First-principles data

compound  system  theory  remark  result
bare Si(100), with buckled dimers (p(2×2))  one impact of a neutral 25 eV Cl atom, incident along the normal, aimed at a point 0.1 Å from the highest Si atom, on a line that passes 0.10 Å from Si at the top and 1.82 Å from Si 1.4 Å below the top, slab at 0 K, depths below the host's highest atom, negative above it  r2SCAN molecular dynamics  one trajectory, not a mean  distance from the impinging particle to its closest neighbor after 64.4 fs of simulation time 2.87 Å; distance from the impinging particle to its closest neighbor after 93.5 fs of simulation time 2.28 Å; distance from the impinging particle to its closest neighbor after 169.3 fs of simulation time 2.26 Å; distance from the impinging particle to its closest neighbor after 253.2 fs of simulation time 2.08 Å; distance from the impinging particle to its closest neighbor after 295.9 fs of simulation time 2.18 Å; distance from the impinging particle to its closest neighbor after 379.3 fs of simulation time 2.11 Å
amorphous SiO₂ surface bearing 4.1 OH groups per nm²  reaction O-H* + MoOF4 → O-MoF4(OH)*, 10 Pa gas pressure, 1.45 nm² cell  transition-state theory on ωB97M-V//r2SCAN+rVV10  r2SCAN+rVV10 missed its lab check on sticking probabilities; one patch of a glass that a learned potential made; the slab has a lower form; with estimated vibrations  log10 of the rate constant from the adsorbed state in s⁻¹ at 250 °C 4.0
otherwise H-covered Ge0.875Sn0.125(001)-2×1, strained to the lattice of Ge (−1.9%)  reaction Cl* + H* → HCl(g) (recombinative desorption) at neighbouring atoms of two dimers in one row (Ge-Cl and Ge-H), 2.56 nm² cell  r2SCAN+rVV10  one random arrangement of the alloy  ZPE contribution to the reaction energy, taken to the separated products -0.06 eV
the reaction Al(N(CH3)2)2(Cp)* → Al(N(CH3)2)2* + (Cp)* on Al-terminated γ-TiAl(110)  -  RPBE//rev-vdW-DF2  this method puts whole depositions too far uphill  energy change of the surface reaction, each species adsorbed on its own -0.64 eV
gas-phase dissociative electron attachment e⁻ + AlMe(NHtBu) → Al(NHtBu) + CH3⁻  -  r2SCAN-D4//ωB97X-D3(BJ)  not checked against measurements  minimum energy thermochemically required for the reaction at 0 K 1.92 eV
gas-phase reaction cymene → cyclo[C(C(CH2)(CH3))CHCHC(CH3)CHCH] + H2  cymene: p-cymene  RPBE//PBE0-D3(BJ)  not checked against measurements  298 K enthalpy of reaction 93.4 kJ mol⁻¹
polar orthorhombic (Pca21) HfO2 with Mg on 3.12% of the cation sites and compensating vacancies on 1.56% of the O sites  (111) film at +2% biaxial strain, one quasi-random Hf31MgO63 cell, single domain, axis 1 the long one and 3 along the polarization as counted from fluorite  r2SCAN+rVV10  -  clamped-ion piezoelectric constant e33 0.57 C/m²; internal-strain term of e33 -1.81 C/m²; clamped-ion elastic stiffness C33 431 GPa
gaseous Al(OMe)2⁺  singlet, cation of: dimethoxoaluminium  ωB97X-D3(BJ)  -  zero point energy (ZPE) 2.328 eV
zinc-blende gallium monoarsenide  Mn_Ga, chemical potentials referenced to the elemental phases  r2SCAN with HSE06 band edges  not checked against measurements  formation energy with the Fermi level at midgap 0.48 eV; equilibrium charge state for a mid-gap Fermi level -1 e
the reaction Pt(CH3)3(Cp)* → Pt(cyclo[CCHCHCHCH])(CH3)3* + H* on Si-terminated PtSi(011) (axes b < a < c)  -  rev-vdW-DF2  -  transition-state C–H bond length for the bond being broken 1.52 Å; magnitude of the TS imaginary frequency with the slab atoms held fixed 1095 1/cm; q_ads(TS), net Bader charge -0.31 e; ΔE_ZPE‡ for the forward reaction -0.17 eV
InF₃ + Si₂H₆ → In(SiH₃)F₂ + SiH₃F (silylation, gas phase)  -  ωB97X-D3(BJ)  -  bond length r(In–F) (reactant 1, reacting bond) 1.92 Å; BO_Mayer(In–F) of the reacting bond in reactant 1 0.91; net charge on the In atom in reactant 1 by Hirshfeld partitioning 0.99 e; reacting Si–Si bond distance in reactant 2 2.33 Å; bond order (Mayer) of the second reactant's Si-Si bond involved in the reaction 0.95; second reactant's Hirshfeld charge on the reaction-site silicon atom 0.2 e
reaction HBr* → Br* + H* on Si-terminated C54-TiSi2(111) precovered with 8.8 Br per nm²  1.36 nm² surface supercell  r2SCAN+rVV10//rev-vdW-DF2  the same calculation in rev-vdW-DF2 missed its lab check on clean surfaces' barriers; the layer has a lower arrangement that the search missed; the surface itself rearranges; the layer rearranges into a higher form than its reference, and a lower one may exist; the search may have missed a lower arrangement of the layer; may include a further rebuilding of the surface; the layer is metastable; the clean surface's value is doubtful  ΔΔE_TS (covered − clean, each vs. gas phase) 1.14 eV